[GFN1-xTB (tight binding)] AlInP2 [P-4m2]: volume = 23.8 Å³ per atom
[PBE] Hf3TiSi2Ge2 [Fmmm]: volume = 17.7 Å³ per atom
[MACE-MPA-0 (machine-learned potential)] HfC [Immm]: volume = 12.6 Å³ per atom
[PBEsol] Cs2AgBiI4Br2 [I4/mmm]: volume = 40.0 Å³ per atom
[PBE+D3(BJ)] Li2HgI4 [P-42m]: volume = 35.0 Å³ per atom
[MACE-MPA-0 (machine-learned potential)] IrNiSi2 [Pmn2_1]: volume = 13.4 Å³ per atom
[PET-OMat-S (machine-learned potential)] GaAl3B2As5P [Cm]: volume = 19.6 Å³ per atom
[SevenNet-l3i5 (machine-learned potential)] HfGeN2O [Cc]: volume = 17.6 Å³ per atom
[PBEsol] NaSr2O6Cl [Fm-3m]: volume = 11.5 Å³ per atom
[PBEsol] InGaP2 [P3m1]: volume = 22.7 Å³ per atom
[PBE] ScNbO4 [I41/a]: volume = 11.2 Å³ per atom
[PBE] In2AlGaN4 [Pm]: volume = 13.5 Å³ per atom